DFT results

Cs2Al2O(AsO4)2 (space group P-1) by DFT (r2SCAN) => highest polar LO phonon frequency 1078 cm⁻¹
kilchoanite (Ca3Si2O7) by DFT (r2SCAN) => highest polar LO phonon frequency 1075 cm⁻¹